Calculated properties

formula, space group, method, formation energy from the elements [eV/atom]
PoSe3, Im-3m, DFT (r2SCAN), 0.20